Simulation summary

Br-precovered Mo(110) (5.3 Br per nm²) with adsorbed CH₃OH, lateral cell area: 1.12 nm² | rev-vdW-DF2 (remark: the layer rearranges into a higher form than its reference, and a lower one may exist) | net Bader charge on the adsorbate: 0.00 e | work function change on adsorption: -0.52 eV | highest harmonic wavenumber of the adsorbate: 3533 cm-1
HfBr₄ adsorbed on amorphous SiO₂ (OSiMe3: 2.1 nm⁻², OH: 2.1 nm⁻²), molecularly adsorbed at 0.69 per nm² | r2SCAN+rVV10 (remark: distant slab atoms move, so it may depend on the cell's size; one small patch, and a learned potential made the glass; the surface is metastable, as it has a lower form) | net Bader charge on the adsorbate: -0.05 e | vacuum level shift on adsorption: 0.77 eV
SiHMe3 adsorbed on Ru(0001), with a full layer of H in fcc hollows, coverage 0.99 per nm², intact | r2SCAN+rVV10 | net Bader charge on the adsorbate: -0.01 e | work function change on adsorption: -0.29 eV
trifluoroacetylacetone (enol) adsorbed on Si(100)-(2×1), with one OH and one H on each dimer, and every OH on the same side of the row, molecularly adsorbed at 0.85 per nm² | r2SCAN+rVV10 (remark: at best metastable, as a reacted form is lower in r2SCAN+rVV10) | net Bader charge on the adsorbate: -0.01 e | vacuum level shift on adsorption: -0.23 eV
NH2 adsorbed on Si-terminated C49-TiSi2(021) (axes a < c < b) | rev-vdW-DF2 | net Bader charge on the adsorbate: -0.71 e | work function change on adsorption (one adsorbate per 1.36 nm²): -0.37 eV | highest harmonic wavenumber of the adsorbate: 3431 cm-1
BuSH adsorbed on amorphous Si3N4 with 4.3 NH2 and 4.3 NH per nm², coverage 0.86 per nm², intact | r2SCAN+rVV10 (remark: one small patch, and a learned potential made the glass; the surface is metastable, as it has a lower form) | net Bader charge on the adsorbate: -0.04 e | vacuum level shift on adsorption: 0.24 eV
H₂Se adsorbed on the Ir(111)(2×2)-O surface with O in fcc hollows at 1/4 ML, molecularly adsorbed at 0.98 per nm² | r2SCAN+rVV10 | net Bader charge on the adsorbate: 0.34 e | work function change on adsorption: -0.79 eV
AlMeCl2 adsorbed on fluorinated monoclinic HfO2(-111), with 18.3 F per nm², molecularly adsorbed at 0.76 per nm² | r2SCAN+rVV10 (remark: the surface is metastable, as it has a lower form; a bond of the surface opens) | net Bader charge on the adsorbate: 0.19 e | vacuum level shift on adsorption: -0.58 eV
C-precovered Rh(111) (4.0 C per nm²) with adsorbed CHCHC, lateral cell area: 1.01 nm² | rev-vdW-DF2 (remark: the layer rearranges into a higher form than its reference, and a lower one may exist) | net Bader charge on the adsorbate: -0.38 e | work function change on adsorption: -0.52 eV | highest harmonic wavenumber of the adsorbate: 3030 cm-1
SiMe2Cl2 adsorbed on bare TiN(100), molecularly adsorbed at 0.86 per nm² | r2SCAN+rVV10 (remark: partly dissociated, with a bond stretched by over 18%; at best metastable, as a reacted form is lower in r2SCAN+rVV10) | net Bader charge on the adsorbate: -0.02 e | work function change on adsorption: 0.54 eV
TiBr₄/a-Al₂O₃ with 7.2 surface OH groups per nm², molecularly adsorbed at 0.90 per nm² | r2SCAN+rVV10 (remark: partly dissociated, with a bond stretched by over 18%; one small patch, and a learned potential made the glass; the surface is metastable, as it has a lower form; a bond of the surface opens) | net Bader charge on the adsorbate: -0.21 e | vacuum level shift on adsorption: 1.18 eV
TaBr₅(ads) on clean Cu(111), molecularly adsorbed at 1.14 per nm² | r2SCAN+rVV10 | net Bader charge on the adsorbate: -0.51 e | work function change on adsorption: 0.25 eV
single H atom bound to the Ni/Si-terminated NiSi(111) slab already carrying 2.6 extra Si adatoms per nm², lateral cell area: 1.16 nm² | rev-vdW-DF2 | net Bader charge on the adsorbate: -0.60 e | work function change on adsorption: -0.03 eV | highest harmonic wavenumber of the adsorbate: 2029 cm-1